LDA predicts that Zn2SnSe4 (I-4) has a formation energy per atom of -0.50 eV/atom. r²SCAN predicts that NdTeSe2O (P4/nmm) has a formation energy per atom of -1.57 eV/atom. GGA-PBEsol predicts that ZnHfN2 (P3m1) has a formation energy per atom of -1.12 eV/atom. GGA-PBEsol predicts that YScCu2 (Fm-3m) has a formation energy per atom of -0.23 eV/atom. HSE06 gives NbNi6Ge (P-6m2) (remark: doubtful: it includes the strain energy of another functional's geometry) a formation energy per atom of -0.16 eV/atom. HSE06 gives Ga3Al3N5As (P3m1) (remark: doubtful: it includes the strain energy of another functional's geometry) a formation energy per atom of -0.73 eV/atom. rVV10 gives TaReS3Te (P3m1) a formation energy per atom of -0.49 eV/atom. SevenNet-l3i5 (machine-learned potential) gives TiNbMoPt (F-43m) a formation energy per atom of -0.52 eV/atom. GGA-PBEsol predicts that MgSO4 (I-4) has a formation energy per atom of -2.00 eV/atom. When MgSO4 (orthorhombic) is measured, the formation enthalpy is -1284.9 kJ/mol, or -2.2195 eV/atom (298 K). GGA-PBEsol gives Li4SrP2 (R-3m) a formation energy per atom of -0.85 eV/atom. SevenNet-l3i5 (machine-learned potential) gives Ba2SrRuO6 (I4/m) (remark: not the ground state) a formation energy per atom of -2.09 eV/atom. HSE06 gives IrCuZnAl (I-4m2) a formation energy per atom of -0.47 eV/atom. LAK predicts that Sn3Ge3Si2 (Pmm2) (remark: doubtful: it includes the strain energy of another functional's geometry) has a formation energy per atom of 0.15 eV/atom. GGA-PBEsol gives BaCuBiTe3 (P21/m) a formation energy per atom of -0.68 eV/atom. LDA predicts that MgPtTe (F-43m) has a formation energy per atom of -0.68 eV/atom. HSE06 gives NaAgAl2S2Te2 (C2) a formation energy per atom of -0.87 eV/atom. r²SCAN gives Sc2HfZnN (P4/mmm) a formation energy per atom of -1.03 eV/atom. MACE-MPA-0 (machine-learned potential) gives SnAuAgIn (I-4m2) a formation energy per atom of -0.02 eV/atom. BEEF-vdW predicts that Sc5Y3N8 (R-3m) (remark: doubtful: it includes the strain energy of another functional's geometry) has a formation energy per atom of -1.78 eV/atom. MS-PBEl gives A15 Nb3Au a formation energy per atom of -0.19 eV/atom. HSE06 gives TaNb4N5 (P-6m2) a formation energy per atom of -1.29 eV/atom. GGA-PBEsol predicts that In5P2AsSb2 (R3m) has a formation energy per atom of -0.11 eV/atom. PET-OMat-S (machine-learned potential) gives Li2CaSe2 (P-3m1) a formation energy per atom of -1.57 eV/atom. LDA predicts that IrPt3 (Pmmm) has a formation energy per atom of 0.05 eV/atom.